{"compound": "C9H17B9FeO2", "space_group": "P-1", "method": "r2SCAN+rVV10", "average QTAIM charge of Fe [e]": 0.88, "average QTAIM charge of H [e]": -0.30, "average QTAIM charge of B [e]": 0.86, "average QTAIM charge of C [e]": -0.12, "average QTAIM charge of O [e]": -1.19}
{"compound": "Zr6IrGa2 intermetallic", "space_group": "P-62m", "method": "r2SCAN meta-GGA", "Ga 4p electron count per atom (filled states)": 2.5, "DOS-weighted average of E − EF over occupied Ga 4p states [eV]": -1.96}